{"compound": "Ti₂TaNbC₄", "space_group": "Pmm2, #25", "system": "P-for-C substitution (site 4 of 4), sublattice concentration 1/16", "method": "GGA-PBEsol", "density of states within about 0.4 eV of the Fermi level [states/eV per atom]": 0.316}
{"compound": "TiCo₄Cu", "space_group": "F4̄3m, #216", "system": "neutral vacant Cu site, 24-atom simulation cell", "method": "r²SCAN", "remark": "doubtful", "density of states within about 0.4 eV of the Fermi level [states/eV per atom]": 0.885, "spin polarisation near the Fermi level [%]": -55.18, "net spin moment of the cell [μB]": 22.05, "largest spin moment on one atom [μB]": 1.780}
{"compound": "CaCr2Se4", "space_group": "P2/m", "system": "Ti substituting for Cr (site 2 of 2), 1 in 8", "method": "r²SCAN", "remark": "doubtful: two programs disagree under PBEsol", "net spin moment of the cell [μB]": 22}
{"compound": "MgSc6Ir5", "space_group": "Immm", "system": "(001) surface, 13.7 Å film", "method": "HSE", "remark": "doubtful: it includes the strain energy of another functional's geometry", "surface energy [J/m2]": 1.96}
{"compound": "NaLi₂AgIn₂Ga₂S₈", "space_group": "C2, #5", "method": "PBEsol+D3(BJ)", "electron effective mass [m_e]": 0.23}
{"compound": "delafossite YCuO₂", "space_group": "R3̄m, #166", "system": "Nb-for-Cu substitution, 14.3% Nb-doped", "method": "GGA-PBEsol", "remark": "doubtful: the cells may differ in a second way, such as a distortion that only some of them made, so their differences needn't come from the stated change", "largest spin moment on one atom [μB]": 0.573}
{"compound": "La₈GeP₃Te₄", "space_group": "R3̄m, #166", "system": "I-for-Te substitution (site 1 of 2), sublattice concentration 1/8", "method": "r2SCAN-L", "density of states within about 0.4 eV of the Fermi level [states/eV per atom]": 0.423}
{"compound": "Ga₆PSb₅", "space_group": "P3m1, #156", "method": "DFT-LDA", "calculated gap between filled and empty levels [eV]": 0.000}
{"compound": "Mn₃Ni₂(101)", "space_group": "P4/mmm, #123", "system": "10.8 Å thin film", "method": "r²SCAN", "magnetic moment [μB/atom]": 2.76}
{"compound": "Ta₅Mo(010)", "space_group": "Cmmm, #65", "system": "13.8 Å thin film", "method": "SevenNet-0 (machine-learned potential)", "surface energy [J/m2]": 2.67}
{"compound": "Fe₇Pt", "space_group": "Im3̄m, #229", "system": "neutral vacant Fe site (next to 6 Fe and 2 Pt), Pt-rich case, periodic cell with 32 atoms", "method": "GGA-PBEsol", "formation energy [eV]": 1.97}
{"compound": "TaWMo₂S₈", "space_group": "Pm, #6", "system": "neutral Mo-on-S antisite (site 5 of 8), 24-atom simulation cell", "method": "HSE", "density of states within about 0.4 eV of the Fermi level [states/eV per atom]": 0.149}